First-principles data

Compound & Symmetry & Case & Method & Energy relative to the Pmc21 ordering with 42% unlike pairs [meV per atom] \\
\hline
Al$_3$GaN$_4$ & Pm, No. 6 & Pm ordering, 33% unlike pairs & PBE & 1.621 \\